Simulation summary

We ran r2SCAN meta-GGA on Nb₁₂Sn₃V (space group Pmmm, no. 47) and found that its mean net atomic charge of Nb from Bader analysis is 0.24 e, its mean net atomic charge of V from Bader analysis is 0.20 e and its mean net atomic charge of Sn from Bader analysis is -1.02 e.

We ran r2SCAN meta-GGA on CsNb₃O₁₀Ra₂ (space group P4/mmm, no. 123) and found that its mean net atomic charge of Cs from Bader analysis is 0.91 e, its mean net atomic charge of Ra from Bader analysis is 1.63 e, its mean net atomic charge of Nb from Bader analysis is 2.80 e and its mean net atomic charge of O from Bader analysis is -1.26 e.